Computed values

LaRh2Ge7 (Cmmm) by r²SCAN, harmonic → frequency of the lowest-lying optic mode at the Brillouin-zone centre (r²SCAN, imaginary taken as negative) 28 cm⁻¹, highest Γ-point phonon frequency without LO-TO splitting (r2SCAN) 277 cm⁻¹, ω_min at cell-doubling q-points (r2SCAN, negative if imaginary) 16 cm⁻¹, wavenumber of the largest imaginary mode at the r²SCAN level (written as negative, 0 if absent) 0 cm⁻¹, maximum phonon frequency (r2SCAN) 293 cm⁻¹, ⟨ωph⟩ (r2SCAN) 147 cm⁻¹
Ba3BiO (Pm-3m) by phonons alone in PBEsol, at 300 K → electron MFP at room temperature 6.2 nm
ZrCu4In (F-43m) by linear response in PBEsol → electron-phonon coupling strength 0.38
TlBa2TaO6 (Fm-3m) by HSE06 → V/N 15 A^3/atom
vulcanite CuTe (Pmmn) by r²SCAN+rVV10 → calculated bandgap energy 0.0 eV
LiPd (Cmcm) by r²SCAN → crystal density 6.63 g/cm^3, ΔE vs. competing phases 141 meV per atom, cohesive energy per atom 3.11 eV atom⁻¹, D(EF) 0.26 per eV per atom
SrPtGa6 (P4/mmm) by r²SCAN+rVV10 → maximum plasma frequency over all directions 6.08 eV, range of the plasma energy ħω_p over all directions (highest minus lowest) 2.38 eV
CsLiH2 (P4/mmm) by HSE06 → calculated bandgap energy 1.5 eV
YRu2SiC (Cmcm) by PBEsol → net magnetization 0.0 μB/atom
massicot (PbO) by PBEsol → εs 55 [measured: static permittivity = 25.9 (β-PbO massicot, orthorhombic)]
CsN3 (R-3m) by r²SCAN → calculated smallest direct band-gap energy Eg,dir 4.73 eV
BiGaO3 (R3c) by HSE06 → calculated smallest direct band-gap energy Eg,dir 4.57 eV, crystal density 8.90 g/cm^3, ΔE vs. competing phases 74 meV per atom
TlCuThSe3 (Cmcm) by r²SCAN+rVV10 → crystal density 7.57 g/cm^3, ΔE vs. competing phases -22 meV per atom, cohesive energy per atom 4.71 eV atom⁻¹
Ta3Ga (Pm-3n) by r²SCAN → V/N 17 A^3/atom
CaCd3 (Pm-3m), wavelength: 532, thickness: 10 by PBEsol → C* (CIE L*C*h) 6, planar-surface αs 13 %, daylight transmittance at a film thickness of 10 nm 44 %, hyperbolic window width ΔE 0.00 eV, reflectance difference between polarizations at 532 nm 0 points
PtAu3Si (Cm) by r²SCAN → net magnetization 0.0 μB/atom